Calculated properties

Task: estimate the r2SCAN+U result for tetragonal SrCrO3 (P4/mmm).
Answer: hyperbolic spectral bandwidth Δ(ħω) 0.72 eV and average imaginary part of the interband relative permittivity (800–2500 nm) 1.5

Task: estimate the r2SCAN result for CoRhSnZr (F-43m).
Answer: ε2 at 3 eV excluding the intraband (Drude) term 18 and ε2 at 5 eV excluding the intraband (Drude) term 12

Task: estimate the HSE06 result for CsO6OsTe (Imma).
Answer: calculated band gap 1.86 eV

Task: estimate the r2SCAN result for Pd3SnSb (Cm).
Answer: reflectivity for light of wavelength 450 nm 52 %, reflectivity for light of wavelength 550 nm 54 %, reflectivity for light of wavelength 633 nm 58 % and reflectivity for light of wavelength 650 nm 59 %

Task: estimate the r2SCAN result for Ir4SiZn3 (I4/mmm) (remark: metallic, and in good metals electrons carry most of the heat).
Answer: B/G ratio 2.28, longitudinal acoustic velocity 5.05 km s⁻¹, transverse acoustic velocity 2.65 km s⁻¹, mean sound velocity vm 2.97 km s⁻¹, TD 373 K and minimum lattice contribution to the thermal conductivity 1.0 W/mK

Task: estimate the r2SCAN result for Nd5As4O12Cl3 (P2/c).
Answer: hole eff. mass (b direction) 1.6 m_0, hole effective mass at 5° from the a* axis 8.2 m_0 and hole effective mass at 5° from the c axis 26 m_0

Q: What does r2SCAN + spin-orbit coupling give for O8RbS2Sb (R32)?
A: The spin-splitting energy ΔE (VB) is 6 meV, the magnitude of the conduction-band spin splitting is 17 meV and the conduction band spin splitting parameter αc is 0.10 eV Å.

Task: estimate the r2SCAN+rVV10 shifted to the HSE06 gap result for Cl8OOs2 (C2/m).
Answer: calculated absorption onset energy minus bandgap 0.13 eV, direct absorption onset at α = 10 μm⁻¹ 2.26 eV, direct optical absorption coefficient α at λ = 589 nm 3.7 per μm and limiting efficiency of a 0.5-micrometre-thick solar cell based on the direct absorption spectrum 23.3 %